Calculated properties

Formula; Space group; System; Functional; Effective mass of electrons [m0]
GeO2; C2/m, no. 12; -0.5% [001] uniaxial strain; HSE06; 0.50
F3Ga2; C2/m, no. 12; under 8 GPa; r2SCAN; 0.54
C4H6N2Se3; P2_1/c, no. 14; -; r2SCAN+D4; 2.67
Al5As5InSb; Pmm2, no. 25; -; PBEsol; 0.18
Br3InK; R3, no. 146; -; PBEsol; 0.40
BiS2Tl; R3m, no. 160; -; WC; 0.17
MoO8WZr; Cm, no. 8; -1.5% [010] uniaxial strain; GLLB-SC; 1.28
Mg2N3P; Cmce, no. 64; -; PBEsol; 0.41
AgCl3Na2; P-3m1, no. 164; -; AK13; 0.94
C2H6Cd; P2_1/c, no. 14; -; LDA; 0.90
CdGe2Br6; C2/m; on the lattice of PbGe2Br6; LDA; 0.47
BiISr2; Imma, no. 74; -; r2SCAN; 0.34